Simulation summary

r2SCAN+rVV10 gives NaBaTeF in P4/nmm a net spin moment of 0.00 Bohr magnetons per atom.

r2SCAN meta-GGA gives Sc3AlO6 in R-3 a net spin moment of 0.00 Bohr magnetons per atom.

r2SCAN meta-GGA predicts that Sc2TeS2 in Fddd, orthorhombic has a net spin moment of 0.00 Bohr magnetons per atom.

HSE06+D3 gives AgCuS in Pnma a net spin moment of 0.00 Bohr magnetons per atom.

r2SCAN meta-GGA predicts that Sc3MgRu2 in P4/mmm, tetragonal has a net spin moment of 0.00 Bohr magnetons per atom.

r2SCAN meta-GGA predicts that MgAl2SnN4 in I-42m, tetragonal has a net spin moment of 0.00 Bohr magnetons per atom.

r2SCAN+U predicts that Rb2VOF5 in Imm2, orthorhombic has a net spin moment of 0.00 Bohr magnetons per atom.

r2SCAN+rVV10 gives LuAsP4 in P21/m, monoclinic a net spin moment of 0.00 Bohr magnetons per atom.

r2SCAN meta-GGA gives Li2BeSiS4 in I-4, tetragonal a net spin moment of 0.00 Bohr magnetons per atom.

r2SCAN meta-GGA gives tetragonal Ruddlesden-Popper Sr3Hf2O7 in I4/mmm, tetragonal a net spin moment of 0.00 Bohr magnetons per atom.

r2SCAN+rVV10 gives manganese mononitride (MnN) in F-43m, cubic a net spin moment of 0.00 Bohr magnetons per atom.

GGA-PBEsol predicts that Ti2Ni3Zn in P-3m1 has a net spin moment of 0.00 Bohr magnetons per atom.

r2SCAN meta-GGA predicts that In2GeSe in P-4m2, tetragonal has a net spin moment of 0.00 Bohr magnetons per atom.

r2SCAN+rVV10 predicts that BeAl2SiN4 in I-42m, tetragonal has a net spin moment of 0.00 Bohr magnetons per atom.

r2SCAN meta-GGA gives cubic perovskite magnesium metastannate a net spin moment of 0.00 Bohr magnetons per atom.

r2SCAN+rVV10 predicts that Rb2Sb4S7 in P-1, triclinic has a net spin moment of 0.00 Bohr magnetons per atom.

r2SCAN+rVV10 predicts that ClF5 in Cmc21 has a net spin moment of 0.00 Bohr magnetons per atom.

r2SCAN meta-GGA predicts that C15 TiCo2 in Fd-3m, cubic has a net spin moment of 0.69 Bohr magnetons per atom.

r2SCAN meta-GGA predicts that sodium indium double tungstate (NaInW2O8) in P2/c, monoclinic has a net spin moment of 0.00 Bohr magnetons per atom.

r2SCAN meta-GGA gives NbNiAl in Imma, orthorhombic a net spin moment of 0.00 Bohr magnetons per atom.

r2SCAN meta-GGA gives lithium boronitride (Li3BN2) in P21/c, monoclinic a net spin moment of 0.00 Bohr magnetons per atom.

r2SCAN+U predicts that V25O32 in P1, triclinic has a net spin moment of 0.00 Bohr magnetons per atom.

r2SCAN meta-GGA gives V3Zn in Cmmm (remark: the magnetic order is undecided) a net spin moment of 0.00 Bohr magnetons per atom.

r2SCAN meta-GGA gives TiV2C2 in R-3m, rhombohedral a net spin moment of 0.00 Bohr magnetons per atom.